Simulation summary

- polar orthorhombic (Pca21) ZrO2 with N on 3.12% of the anion sites and F on 3.12% of the anion sites, stress-free, Zr32O60N2F2 cell, uniform polarization reversal with the polar and spacer layers swapping roles: DFT (r2SCAN) (remark: not checked against measurements) polarisation switching barrier 63.6 meV per formula unit, energy of the switched state relative to the initial state, with the dopant sites unchanged 47.5 meV per formula unit, half of the polarisation reversal 2P_s along the c-axis 49.1 μC/cm²
- subsurface O_i beneath Al/Rh-terminated RhAl(110), O areal density 1.3 nm⁻², energetically preferred site in the top 2.15 Å of the solid: RPBE on rescaled rev-vdW-DF2 geometries (remark: the same calculation in rev-vdW-DF2 missed its lab check on pure metals) absorption energy (O referenced to gas-phase H₂O − H₂, negative = exothermic) 3.06 eV, energy relative to the adsorbed state O* 3.33 eV
- Mo(110) with no preadsorbed species, band of the up-and-down vibration of H bonded to three Mo (mixed with the in-plane vibration of H bonded to three Mo; one mode per cell) at the reacting site after the step Me* → CH2* + H* (earlier: Me is adsorbed alone), A_cell = 1.1 nm²: rev-vdW-DF2 (remark: such values missed their lab check in r2SCAN+rVV10; the product may have lower forms) vibrational frequency in the harmonic approximation 1205 cm-1
- InP in F4̄3m, substitutional In on the P site at the P-core 90° Shockley partial, Burgers vector 1/6⟨112⟩, line along ⟨110⟩, glide plane (111), core structure: glide set, with the double-period reconstruction, one defect per 16.7 Å of line: DFT (r2SCAN) (remark: this method missed its lab check in Si) binding energy to the dislocation (positive = attractive) at a Fermi level 0.49 eV above the VBM 2.03 eV, binding energy to the dislocation (positive = attractive) at a Fermi level 1.03 eV above the VBM 2.27 eV
- amorphous In-Ga-Zn oxide (In:Ga:Zn = 1:1:2), O atom (bonded to 1 In and 2 Zn; 3.07 Å from the defect) at an O vacancy (charge +2; the missing O was bonded to 2 In and 2 Zn; nearest metals Zn at 2.3 Å, In at 2.3 Å, In at 2.3 Å, Zn at 2.8 Å and Zn at 3.2 Å): HSE06 on r2SCAN geometries (remark: such values missed their lab check; a learned potential made the glass) electric quadrupole coupling constant C_Q of the O-17 nucleus 5.68 MHz
- near-interfacial O_i defect in an a-Al₂O₃/a-InGaZnO₄ stack, 4.4 Å deep in the amorphous InGaZnO₄ measured from interface #1, number of bonds: 2 to O for charge +2 e, 2 to Ga and 1 to Zn for charge -2 e: hybrid DFT (HSE06) (remark: one site in one model; a metastable level; the glass itself may hold the carrier; the defect moves or rebonds away from this site; its depth differs with its charge; this method missed its lab check) defect level (+1/0) above EV of a-InGaZnO₄ 0.77 eV, energy from the +1/0 transition level up to the amorphous InGaZnO₄ CBM 1.85 eV, defect level (+1/0) above EV of a-Al₂O₃ 0.36 eV, energy from the +1/0 transition level up to the amorphous Al₂O₃ CBM 5.08 eV
- H₃PO₄-induced splitting of the Si–N bond in a water-solvated silicon nitride cluster (Si(OH)₃-NH₂), no further explicit solvent waters, etchant at 1 M, associative pathway: LC-ωPBE-D3(BJ)/SMD//B3LYP-D4 (remark: this method missed its lab check) Gibbs free energy of association of the separated reactants into the reactant complex at 25 °C -18.6 kJ mol⁻¹, relative Gibbs energy of TS1 (Si-O formation, 25 °C, separated reactants taken as zero) -9.7 kJ mol⁻¹, relative Gibbs energy of the intermediate adduct (25 °C, separated reactants taken as zero) -44.9 kJ mol⁻¹, G(TS2) − G(separated reactants) for the Si–N bond-breaking step at 25 °C -16.7 kJ mol⁻¹, Gibbs free energy of the product complex relative to the separated reactants at 25 °C -83.0 kJ mol⁻¹
- amorphous InGaZnO₄ with 6.9 OH groups/nm², Si atom (in a molecule with no bond to the surface; bonded to 3 H and N) of intact adsorbed SiH3(NiPr2), adsorption density 0.86 nm⁻²: HSE06 ΔSCF on r2SCAN+rVV10 geometries (remark: not checked against measurements; one small patch, and a learned potential made the glass; the surface is metastable, as it has a lower form) Si 2p3/2 core-level shift (CLS) referenced to Si coordinated by 3 H and N in gas-phase SiH₃(NiPr₂) -0.67 eV
- bare (111)-oriented iridium surface, ordered monolayer of the alcohol C18H38O (R-OH → RO* + ½ H2, R = octadecyl), Γ = 3.93 molecules nm⁻², 1/cell: r2SCAN+rVV10 on rev-vdW-DF2 geometries (remark: not checked against measurements) bare-substrate work function 5.63 eV
- (111)-oriented CaTiO₃/CaZrO₃ perovskite superlattice, 1/1 cation-plane stacking, zero stress, P21/c symmetry: DFT (LDA) (remark: not checked against measurements) calculated band gap 3.00 eV
- gas-phase dissociative ionization e⁻ + Zr(NMe2) → Zr + NMe2⁺ (rearranged) + 2 e⁻: r2SCAN-D4//ωB97X-D3(BJ) (remark: not checked against measurements; a ground state's spin is unsure; an atom's spin-orbit lowering may be too small) minimum energy thermochemically required for the reaction at 0 K 9.40 eV
- α-cristobalite SiO₂(101) with a single-silanol density of 4.9 nm⁻², band of the scissor of NH2 bonded to Hf (one mode per cell) at the reacting site after the step O-HfI3* + NH3 → O-HfI2(NH2)* + HI (earlier: HfI4 binds at O-H and loses I as HI), A_cell = 1.6 nm²: DFT-PBEsol (remark: not checked against measurements; another conformer than in r2SCAN+rVV10; the product may have lower forms) infrared band strength per cell for out-of-plane polarisation 6.7 km/mol
- Si in Fd3̄m, palladium on the silicon site at the undissociated 60° dislocation, Burgers vector 1/2⟨110⟩, line along ⟨110⟩, glide plane (111), core structure: glide set, with a 5/7 ring and its core atoms paired along the line, one defect per 15.4 Å of line: DFT (r2SCAN) distance between palladium and its closest atom in the bulk, charge 0 2.34 angstrom, q_Löwdin(Pd), bulk, defect charge 0 0.38 e, relaxation volume in the bulk, charge state 0 -2.1 Å^3
- interstitial H near the interface of Al2O3 on In0.5Ga0.5As(110), 0.3 Å into the amorphous Al2O3 from interface 2, the lower (110) face of In0.5Ga0.5As against Al2O3, bonded to 1 As at charge +1, bonded to 1 As at charge -1: hybrid DFT (HSE06) (remark: one site in one model) spin-only total magnetic moment of the supercell, charge state +1 0.00 Bohr magnetons, nearest-neighbour distance of the H atom (H–As), q = +1 1.512 angstrom, IAO-based partial atomic charge on H at total charge +1 -0.01 e
- one argon atom introduced into the amorphous Ti₃₅Si₂₂N₄₃ structure, averaged over structural models, ZPE neglected: PBEsol on rescaled r2SCAN geometries (remark: not checked against measurements; leaves out a cell with no converged saddle; for H in metallic glasses such barriers are mostly above the measured ones; a learned potential made the glass) activation energy for argon permeation per atom, relative to the gas 6.87 eV
- aqueous cleavage of the Ge-Si bond of Ge(OH)-Si at a corner of a ten-atom cage cut from silicon and capped with H, as on a (111) face, with Si elsewhere (a cluster model of SiGe) by water, +3 explicit H2O, pure H2O, direct, no adduct: PBE0-D3(BJ)/SMD//B3LYP-D4 (remark: this method missed its lab check; ωB97M-V's barriers for Ge and SiGe are far above those from measured etch rates) activation free energy at 25 °C (largest rise from the reactants or any earlier minimum) 147.1 kJ mol⁻¹, lg(k/s⁻¹) per bond from Eyring theory in pure H2O at 25 °C -13.0
- amorphous gallium zinc oxide with an atomic Ga:Zn ratio of 2:1, O atom (bonded to 2 Ga and 1 Zn; 2.50 Å from the defect) at an O vacancy holding one H (charge +1; as H on metal; the missing O was bonded to 3 Ga; nearest metals Ga at 1.6 Å, Ga at 2.2 Å, Ga at 2.7 Å, Zn at 3.2 Å and Ga at 3.5 Å): LAK on r2SCAN geometries (remark: such values missed their lab check; a learned potential made the glass; the sign means little, as η is near 1) electric quadrupole coupling constant C_Q of the O-17 nucleus 4.19 MHz
- amorphous gallium zinc oxide with an atomic Ga:Zn ratio of 1:5, O atom (bonded to 1 Ga and 2 Zn; 1.69 Å from the defect) at interstitial H (charge -1; as a hydroxyl; nearest metals Zn at 2.3 Å, Zn at 2.4 Å, Zn at 2.6 Å, Ga at 2.6 Å and Zn at 2.6 Å): DFT (r2SCAN) (remark: such values missed their lab check; a learned potential made the glass; metals trap two of the electrons, and in HSE06 such forms are almost never as stable as charge +1; includes a lasting rearrangement of the glass) electric quadrupole coupling constant C_Q of the O-17 nucleus 3.88 MHz, electric field gradient asymmetry parameter 0.31
- Al₂Cu in I4/mcm, substitutional-interstitial Ru-N pair (Ru on the Cu site), θ structure, 96-site cell, d = 3.84 Å, 1 host atom neighbouring both, N with 4 Al neighbours: DFT (r2SCAN) (remark: not checked against measurements) binding energy of the complex (positive if association is favoured) 0.090 eV
- amorphous gallium zinc oxide with an atomic Ga:Zn ratio of 1:1, O atom (bonded to 1 Ga and 3 Zn; 3.98 Å from the defect) at interstitial H (charge -1; as a hydroxyl; nearest metals Zn at 2.5 Å, Zn at 2.6 Å, Zn at 3.0 Å, Ga at 3.0 Å and Zn at 3.2 Å): DFT (r2SCAN) (remark: not checked against measurements; a learned potential made the glass; metals trap two of the electrons; without the cell's charged background, about 0.2 eV higher per unit of positive charge; with the core hole its sign may differ) O 1s XPS binding energy shift (initial-state approximation) referenced to the mean of all O sites in the defect-free film 0.22 eV, initial-state oxygen 1s core-electron binding energy minus that of the same atom without the defect -0.01 eV
- diamond-cubic Ge in Fd3̄m, C on a lattice site adjacent to N on a lattice site, at the measured lattice, charge 0, spin 1/2, about C3v symmetry, nucleus: Ge with 4 Ge at 2.44 to 2.50 Å, 3.88 Å from the atom with the most spin, mean of 6 alike: DD-PBE0 on HSE06 geometries (remark: the isotropic part lacks core polarization) ⁷³Ge Fermi contact hyperfine interaction -3.22 MHz, ⁷³Ge dipolar hyperfine constant T (A∥ = a_iso + 2T) -0.49 MHz
- free-standing TiO₂(110) thin film (rutile, P42/mnm, 6 cation layers), 2×1, no adsorbates, 2 Ga_Ti + 1 V_O / 38 Å², dopants in the outermost cation layer: LDA on r2SCAN+rVV10 geometries (remark: the same calculation in r2SCAN+rVV10 missed its lab check) E_seg(Ga) vs. slab center, negative means segregation is favored -0.253 eV per Ga
- Al₂Au in Fm3̄m, free-standing (100) slab, 1.1 nm thick,, 7-atomic-layer slab, Al termination on both surfaces, 300 K, current ∥ [011], atomic-sphere projection: DFT (r2SCAN) proportion of the total ballistic conductance G_bal in atomic plane 1 from the top (a plane of aluminum) 17.2 %, proportion of the total ballistic conductance G_bal in atomic plane 2 from the top (a plane of gold) 16.0 %, proportion of the total ballistic conductance G_bal in atomic plane 3 from the top (a plane of aluminum) 9.3 %, proportion of the total ballistic conductance G_bal in atomic plane 4 from the top (a plane of gold) 15.0 %
- B₂Ta in P6/mmm, interstitial Pd atom: optB86b-vdW on r2SCAN geometries (remark: not checked against measurements; it pushes an atom of B off its site) dissolution energy of Pd, referenced to bulk Pd 6.49 eV